Formula, Symmetry, Case, Theory, Remark, Result
BaNi2As2, #12, "biaxial ε∥ = +1.6%, (001) plane", PBE+SOC, -, "near-Fermi-level density of states (DOS, window half-width ≈ 0.2 eV) 0.712 states/eV per atom"
HfTiNb2Si4, #6, -, LAK, -, "near-Fermi-level density of states (DOS, window half-width ≈ 0.2 eV) 0.440 states/eV per atom"
Mn2SnS4, #65, "biaxial ε∥ = -1.2%, (001) plane", PBEsol, doubtful, "near-Fermi-level density of states (DOS, window half-width ≈ 0.2 eV) 0.118 states/eV per atom"
RuMo7, #10, -, PBE, -, "near-Fermi-level density of states (DOS, window half-width ≈ 0.2 eV) 0.918 states/eV per atom"
WGeSi, #107, -, LAK, -, "near-Fermi-level density of states (DOS, window half-width ≈ 0.2 eV) 0.099 states/eV per atom"
Nb4CN2, #139, "biaxial ε∥ = +0.75%, (001) plane", PBE, -, "near-Fermi-level density of states (DOS, window half-width ≈ 0.2 eV) 0.475 states/eV per atom; strain energy Es 2.456 meV/atom; mean in-plane stress σ∥ (positive = tensile) 4.428 GPa"
Ti4Al2CN, #164, -, LDA, -, "near-Fermi-level density of states (DOS, window half-width ≈ 0.2 eV) 0.436 states/eV per atom"
Mn2PBr, R3m, -, rev-vdW-DF2, doubtful, "near-Fermi-level density of states (DOS, window half-width ≈ 0.2 eV) 0.541 states/eV per atom; spin polarization near the Fermi level -23.31 %"
Ge3Pb2C3, #156, -, PBE, -, "near-Fermi-level density of states (DOS, window half-width ≈ 0.2 eV) 0.200 states/eV per atom"
infinite-layer CaCoO2, #123, -, PBE, -, "near-Fermi-level density of states (DOS, window half-width ≈ 0.2 eV) 0.754 states/eV per atom; average band velocity magnitude at EF 2.754 10⁵ m/s; spin polarization near the Fermi level -75.02 %; highest spin moment of any atom 1.761 μB"
W2N, I41/amd, -, PBE+rVV10L, -, "near-Fermi-level density of states (DOS, window half-width ≈ 0.2 eV) 0.567 states/eV per atom"
AgBi3, #221, -, PBE, -, "near-Fermi-level density of states (DOS, window half-width ≈ 0.2 eV) 0.754 states/eV per atom"
Co2Ag3Cu, #10, -, LDA, -, "near-Fermi-level density of states (DOS, window half-width ≈ 0.2 eV) 0.902 states/eV per atom; spin polarization near the Fermi level -68.18 %; highest spin moment of any atom 1.751 μB"
SrPbRu2O6, I-42m, "+2% biaxial strain in the (110) plane, other dimensions held", PBEsol, -, "near-Fermi-level density of states (DOS, window half-width ≈ 0.2 eV) 0.529 states/eV per atom; spin polarization near the Fermi level -25.86 %; highest spin moment of any atom 0.895 μB; strain energy Es 11.88 meV/atom; mean in-plane stress σ∥ (positive = tensile) 7.846 GPa"
Co2NiCu2Al5, #99, "biaxial ε∥ = +1.5%, (001) plane", LDA (VWN), -, "near-Fermi-level density of states (DOS, window half-width ≈ 0.2 eV) 0.501 states/eV per atom; highest spin moment of any atom 0.000 μB"
Hf2MnNi, P4/mmm, on the lattice of Hf2RuNi, PBEsol, -, "near-Fermi-level density of states (DOS, window half-width ≈ 0.2 eV) 0.751 states/eV per atom; average band velocity magnitude at EF 3.511 10⁵ m/s"